[ωB97X-D3(BJ)] gas-phase protolysis Pt(CH3)2(cod) + PH3 → Pt(CH3)(PH2)(cod) + CH4, cod: 1,5-cyclooctadiene: Pt–C interatomic distance for the bond that reacts in the first reactant = 2.06 Å, Mayer bond order of the first reactant's reacting platinum–carbon bond = 0.93, Hirshfeld charge of Pt in the first reactant = 0.36 e, H–P bond length (reacting bond, second reactant) = 1.42 Å, BO_Mayer(H–P) of the reacting bond in reactant 2 = 0.98